With GW (G0W0@PBEsol), we obtain for cubic perovskite lead titanate (remark: doubtful: the step to a band edge, which was taken from another method's bands, may not hold here) a calculated min. direct gap of 3.128 eV.
Calculations on AlInGa₂As₄ in P-4m2, tetragonal (under uniaxial strain of -2.25% in the [110] direction) with DFT-PBE yield a calculated min. direct gap of 0.470 eV.
With PBE0@PBE, we obtain for ZrSi₂N₄ in Cc, monoclinic (with the lattice vectors of GeSi₂N₄) a calculated min. direct gap of 3.944 eV.
Calculations on GaBN₂ in P-62m, hexagonal with PBE0@PBE yield a calculated min. direct gap of 4.335 eV.
With LAK, we obtain for In₅PAs₃Sb in Cm, monoclinic a calculated min. direct gap of 0.429 eV.
With DFT (r2SCAN), we obtain for calcite-type InBO3 in R-3c (-1.5% biaxial strain in the (10-10) plane) a calculated min. direct gap of 4.155 eV.
Calculations on cubic perovskite YAlO3 in Pm-3m with HSE06@PBE yield a calculated min. direct gap of 5.377 eV.
With hybrid DFT (HSE06), we obtain for SnSiO₄ in P6₃, hexagonal a calculated min. direct gap of 4.851 eV.
With HSE06@PBE, we obtain for tin dioxide in P6₂22, hexagonal a calculated min. direct gap of 3.753 eV. In the lab, SnO2 (P42/mnm) shows a band gap of 3.6 eV (n-type).
Calculations on TiSiC₂ in P6₃mc, hexagonal (uniaxial [0001] strain of +3%, laterally clamped) with PBE0 yield a calculated min. direct gap of 2.691 eV.
With hybrid DFT (HSE06), we obtain for MoSeTe in P-6m2, hexagonal (under uniaxial strain of +1.5% in the [1-100] direction) a calculated min. direct gap of 0.988 eV.
With DFT-PBEsol, we obtain for CdZn3S3Te in P3m1 a calculated min. direct gap of 0.149 eV.
Calculations on SnGe₂Si₃N₈ in Pm, monoclinic (under uniaxial strain of -1% in the [010] direction) with DFT-PBEsol yield a calculated min. direct gap of 2.398 eV.
Calculations on rhombohedral tungsten disulfide with HSE06@PBE yield a calculated min. direct gap of 2.404 eV. In experiments on it, the smallest direct gap is 2.06 eV (3R, 77 K, A exciton transition energy, exciton binding not added).
Calculations on ZrGeSi2O8 in P2/m (+2% biaxial strain in the (100) plane, other dimensions held) with DFT-PBEsol yield a calculated min. direct gap of 1.377 eV.
With r2SCAN+rVV10, we obtain for Rb₄P₃Br₃ in Cm, monoclinic a calculated min. direct gap of 2.231 eV.